First-principles data

| Crystal | Case | Functional | Remark | O 1s binding energy shift without final-state effects, relative to the O average in the defect-free film [eV] | Change in the atom's initial-state O 1s binding energy on introducing the defect [eV] |
|---|---|---|---|---|---|
| amorphous InGaZnO4 (a-InGaZnO4) | O atom (bonded to 2 Ga and 1 Zn; 2.99 Å from the defect) at interstitial H (charge -1; as a hydroxyl; nearest metals Ga at 2.2 Å, Zn at 2.3 Å, Ga at 2.7 Å, Ga at 2.7 Å and In at 3.0 Å) | DFT (r2SCAN) | not checked against measurements; a learned potential made the glass; metals trap two of the electrons, and in HSE06 such forms are almost never as stable as charge +1; without the cell's charged background, about 0.2 eV higher per unit of positive charge; with the core hole its sign may differ | 0.20 | 0.10 |